Calculated properties

Formula & Space group & Case & Method & Electron affinity [eV] \\
\hline
monoclinic Al2 Mn1 S2 Se2 & C2 & (1 2 $\bar{1}$) facet, Al2 Mn1 S2 Se2 termination above Al2 Mn1 S2 Se2, from the bulk band edges & HSE & 3.56 \\
CoC4N2H4Cl2 & Cmmm & (010) surface, ending in 2 H over Cl, from the bulk band edges & HSE & 3.69 \\